InGaZnO4 quenched into the amorphous state at 3 K ps⁻¹, O atom (bonded to 1 In, 1 Ga and 1 Zn; to 2 In, 1 Ga and 1 Zn without the defect; 2.02 Å from the defect) at an O vacancy (charge +2; the missing O was bonded to 2 In, 1 Ga and 1 Zn; nearest metals In at 2.0 Å, Zn at 2.1 Å, Ga at 2.3 Å, In at 2.8 Å and In at 2.8 Å) by r2SCAN meta-GGA (remark: such values missed their lab check; a learned potential made the glass; includes a lasting rearrangement of the glass) => NQCC C_Q for ¹⁷O -2.53 MHz, asymmetry parameter of the nuclear quadrupole interaction 0.82